compound  symmetry  functional  result
CoThAs  P-3m1, #164  r²SCAN  nearest-neighbour Co–As distance 2.36 Å; nearest-neighbour Th–Co distance 3.03 Å; nearest-neighbour Th–As distance 3.06 Å
AuFr2Cl5  I4mm, #107  r2SCAN+rVV10  nearest-neighbour Au–Cl distance 2.32 Å; nearest-neighbour Fr–Cl distance 3.60 Å
Co2ScCP  Cmcm, #63  r²SCAN  nearest-neighbour Co–C distance 1.75 Å; nearest-neighbour Co–P distance 2.21 Å; nearest-neighbour Sc–C distance 2.39 Å
GaTlK2O4  I-4, #82  r²SCAN  nearest-neighbour Ga–O distance 1.86 Å; nearest-neighbour Tl–O distance 2.15 Å; nearest-neighbour K–O distance 2.62 Å